Within r²SCAN+rVV10, the band of the Y-O stretch of OH bonded to Y (one mode per cell) at the reacting site before the step Y-O-H* + HfCl4 → Y-O-HfCl3* + HCl (earlier: YCp3 binds at O-H and loses Cp as CpH, then H2O replaces the grafted group's Cp with OH, releasing CpH (twice)) on hydroxylated (101) face of α-cristobalite SiO₂ with 4.9 OH nm⁻² present as single silanols (1.6 nm² per periodic cell) (remark: one OH had gained or lost an atom beforehand, which the equation doesn't show) is found to have a ⟨d⟩ of the stretching bonds of 2.032 Å.